Calculated properties

TiSi2 (Fddd), dissolved Rh, rich limits set by the pure elements or spontaneous vacancies, ignoring other compounds by RPBE on r2SCAN geometries (remark: not checked against measurements) => Ti-rich equilibrium activation enthalpy of interstitial diffusion, with its most stable site as the zero of energy 2.44 eV, Si-rich equilibrium activation enthalpy of interstitial diffusion, with its most stable site as the zero of energy 3.48 eV
MoSi2 (I4/mmm), dissolved Ni, rich limits set by the pure elements or spontaneous vacancies, ignoring other compounds by PBEsol on r2SCAN geometries (remark: not checked against measurements; may not be converged with the cell's size; this route is in doubt) => Mo-rich equilibrium activation enthalpy of interstitial diffusion, with its most stable site as the zero of energy 4.51 eV, Si-rich equilibrium activation enthalpy of interstitial diffusion, with its most stable site as the zero of energy 4.94 eV
NiSi (#62), Ru in solid solution, rich limits from the elemental reference phases or the onset of spontaneous vacancy formation, neglecting secondary compound phases by optB86b-vdW on r2SCAN geometries (remark: not checked against measurements) => Ni-rich equilibrium activation enthalpy of interstitial diffusion, with its most stable site as the zero of energy 3.53 eV, Si-rich equilibrium activation enthalpy of interstitial diffusion, with its most stable site as the zero of energy 4.51 eV